Calculations on RbLi₂ErCl₆ [P312] with r2SCAN+rVV10 yield a volume per atom of 28.1 Å^3/atom.

Calculations on BiSbTe₃ [P2/m] with r2SCAN+rVV10 yield a volume per atom of 34.2 Å^3/atom.